Calculated properties

[r²SCAN+rVV10] Zr monomer on Ag(100): nearest-neighbor Ag distance at the saddle point of the minimum-barrier hop = 2.65 Å, vertical distance above the clean surface's outermost atom at the saddle of the minimum-barrier hop = 1.93 Å, Bader charge at the saddle point of the lowest-barrier hop = 0.93 e, Hirshfeld spin moment (absolute value) of the diffusing adatom at the top of the lowest hopping barrier = 1.88 μ_B